Cs2BaThSe4 (space group No. 10)
functional: r²SCAN+rVV10
m_e* (DOS): 0.76 m0
electron effective density of states (Nc) at 300 K: 1.7e+19 cm^-3
energy separation to the next conduction band: 0.88 eV
hole effective mass: 1.0 m0
effective hole mass for density of states calculations: 1.5 m0
effective density of states for holes at T = 300 K: 4.8e+19 cm^-3

Ca2TiVO6 (space group No. 11)
functional: r²SCAN+U
m_e* (DOS): 1.2 m0
electron effective density of states (Nc) at 300 K: 3.3e+19 cm^-3
energy separation to the next conduction band of the same spin: 0.06 eV
hole effective mass: 6.1 m0
effective hole mass for density of states calculations: 9.9 m0
effective density of states for holes at T = 300 K: 7.8e+20 cm^-3

Li3VSiO4(CO3) (space group No. 11)
functional: r²SCAN+U
m_e* (DOS): 30 m0
electron effective density of states (Nc) at 300 K: 4.2e+21 cm^-3
energy separation to the next conduction band of the same spin: 0.00 eV
effective hole mass for density of states calculations: 21 m0
effective density of states for holes at T = 300 K: 2.4e+21 cm^-3
E(VB) − E(VB−1) in the spin channel of the valence-band maximum: 0.08 eV

RaGd2PdO5 (space group No. 127)
functional: r2SCAN meta-GGA
m_e* (DOS): 5.8 m0
electron effective density of states (Nc) at 300 K: 3.5e+20 cm^-3
energy separation to the next conduction band of the same spin: 0.01 eV
hole effective mass: 3.5 m0
effective hole mass for density of states calculations: 4.7 m0
effective density of states for holes at T = 300 K: 2.6e+20 cm^-3